Simulation summary

| Compound | Space group | Theory | Remark | E − E(R3m) [meV per atom] |
|---|---|---|---|---|
| SnHfO3 | R-3c, No. 167 | hybrid DFT (HSE06) | doubtful: it includes the strain energy of another functional's geometry | 107.9 |